DFT results

## Cu2Zn0.5Fe0.5SiS4 (space group No. 31), random alloy
r2SCAN results
average volume per atom: 17.9 Å³/atom

## Ge2SbTe4 (space group C2/m), (100) surface, ending in half a plane of Sb over 2 Te
r2SCAN+rVV10 results
half the trace of the surface stress tensor (tensile positive): 0.3 N/m

## BaBi2O6 (space group No. 162), (0001) facet, terminated by half a layer of Ba over 3 O, from the bulk band edges
r2SCAN results
electron affinity χ: 3.40 eV

## LaGeBO5 (space group P31), self-trapped electron
r2SCAN results
self-trapping energy: 1.29 eV
level depth from the CBM (E_CBM − E): 3.92 eV
lattice deformation energy: 2.63 eV

## K4Ti3S14 (space group No. 15), (20-1) facet, terminated by half a layer of K2S4 over S, Ti, S, S, S, K, S, Ti, S, K, S, S, S, Ti, S, K2S4 and S
r2SCAN results
surface energy γ: 0.26 J/m^2

## orthorhombic Bi2Se3 (space group Pnma), self-trapped hole
r2SCAN+rVV10 results
remark: no self-trapped carrier was found
self-trapping energy: 0.00 eV

## CaSn(BO3)2 (space group No. 148), substitutional lanthanum on the calcium site
r2SCAN with HSE06 band edges results
number of unpaired electrons per defect of charge +1: 0.00
number of unpaired electrons per defect of charge 0: 1
number of unpaired electrons per defect of charge -1: 0.00

## ordered Hf0.5Zr0.5O2 (space group No. 7), substitutional magnesium on the hafnium site complexed with substitutional gallium on the hafnium site, chemically ordered alloy
HSE06 results
remark: some electrons of Ga_Hf–Mg_Hf(-5) may be the host's own; Ga_Hf–Mg_Hf(-5) may not be converged; the host may rearrange around Ga_Hf–Mg_Hf(-5)
metastable transition level (-4/-5) above E_v: 5.36 eV
metastable transition level (-4/-5) below E_c: 0.22 eV

## TaCoP (space group No. 62), (100) facet, terminated by Co over P
r2SCAN results
E_vac − E_F: 4.61 eV

## CsMgH3 (space group No. 166), copper interstitial defect, reservoirs: phases into which the host would decompose
r2SCAN with HSE06 band edges results
formation energy at the VBM for charge state +3: -1.60 eV
formation energy at the VBM for charge state +2: -1.05 eV
formation energy at the VBM for charge state +1: -0.77 eV
formation energy at the VBM for charge state 0: 2.69 eV
formation energy at the VBM for charge state -1: 6.47 eV

## B-Nb2O5, (100) facet, terminated by O over Nb, from the bulk band edges
HSE06 results
electron affinity χ: 4.64 eV
expt.: Nb2O5 (phase not stated): electron affinity = 4.33 eV

## wurtzite GaN (space group P63mc), Al on Ga's site next to interstitial Be
HSE06 results
remark: at or just beyond a band edge in HSE06
double donor level (+2/+1) above E_v: 3.26 eV
double donor level (+2/+1) below E_c: -0.06 eV

## chalcopyrite BeGeN2, substitutional lithium on the beryllium site
HSE06 results
remark: further charges may be stable
acceptor level (0/-1) above E_v: 0.54 eV
acceptor level (0/-1) below E_c: 3.92 eV

## CdAlSbTe (space group No. 160), substitutional lithium on the cadmium site
DD-RSH-CAM results
acceptor level (0/-1) above E_v: 0.05 eV
acceptor level (0/-1) below E_c: 1.92 eV

## chalcopyrite CdSiP2, substitutional arsenic on the silicon site
DD-RSH-CAM results
donor level (+1/0) above E_v: 1.61 eV
donor level (+1/0) below E_c: 0.43 eV
acceptor level (0/-1) above E_v: 1.85 eV
acceptor level (0/-1) below E_c: 0.19 eV

## beta-Ga2O3 (space group No. 12), substitutional lithium on the gallium site
HSE06 results
magnetic moment (q = 0): 2 μB
magnetic moment (q = -1): 1 μB
magnetic moment (q = -2): 0 μB

## Al2(CN2)3 (space group No. 167), aluminum on the nitrogen site
r2SCAN with HSE06 band edges results
remark: further charges may be stable
no-phonon line energy for hole trapping by the defect in charge state +3: 2.14 eV
structural relaxation energy after a defect of charge +3 captures a hole: 1.00 eV
average phonon energy for hole capture in charge state +3: 109 meV
HR factor S, lower limit (h⁺ capture, charge state +3): 9.2
classical activation barrier to radiationless hole capture at a centre of charge +3: 0.32 eV
PL band maximum ħω_max for radiative capture of a VBM hole in charge state +3: 1.14 eV

## CeHf3O8 (space group P1), Gd on Ce's site
r2SCAN with HSE06 band edges results
number of unpaired spins in the +1 charge state (4f electrons not counted): 0.00
number of unpaired spins in the 0 charge state (4f electrons not counted): 1
number of unpaired spins in the -1 charge state (4f electrons not counted): 0.00

## orthorhombic BiVO4, (011) facet, terminated by BiO (out of BiVO2) over O, VO (out of BiVO2) and O, from the bulk band edges
r2SCAN results
ionization potential (IP): 6.76 eV

## HfO2 (space group P42/nmc), Eu on Hf's site
r2SCAN with HSE06 band edges results
remark: further charges may be stable
double acceptor level (-1/-2) above E_v: 4.15 eV
double acceptor level (-1/-2) below E_c: 2.22 eV
triple acceptor level (-2/-3) above E_v: 5.76 eV
triple acceptor level (-2/-3) below E_c: 0.61 eV

## Sr0.9Ba0.1MoO4 (space group No. 88), random alloy
HSE06 results
energy of the lowest conduction band near the k-point (0.38, 0.36, 1) above the valence-band top: 5.50 eV

## Cu2HgSnSeS3 (space group No. 8), substitutional fluorine on the selenium site, under the most favorable growth conditions for the defect
r2SCAN with HSE06 band edges results
formation energy at the VBM for charge state +1: 0.52 eV
formation energy at the VBM for charge state 0: 1.14 eV
formation energy at the VBM for charge state -1: 1.86 eV

## Sc5Si3 (space group No. 193), neutral missing scandium atom, Wyckoff position 4d (1/3, 2/3, 0), Sc-rich conditions
r2SCAN results
unrelaxed formation energy E_f: 3.07 eV
change in total magnetization: 0.0 μB

## Cu4P3Se4 (space group No. 2), (100) facet, terminated by Cu over P, from the bulk band edges
r2SCAN results
ionization potential (IP): 5.36 eV